Calculated properties

[DFT (r2SCAN)] Be₂CuPt₃ in P4/mmm: optical dielectric constant (real part, 633 nm) = -0.91, imaginary part of the dielectric function at 633 nm = 20
[DFT (r2SCAN)] Sn₆Ru₄Ca in I4̄2m: optical dielectric constant (real part, 633 nm) = 13, imaginary part of the dielectric function at 633 nm = 12
[DFT (r2SCAN)] Ta3VCr7Al in P3m1: optical dielectric constant (real part, 633 nm) = 7.3, imaginary part of the dielectric function at 633 nm = 34
[DFT (r2SCAN)] Zr4IrAg in P4/mmm: optical dielectric constant (real part, 633 nm) = -0.57, imaginary part of the dielectric function at 633 nm = 26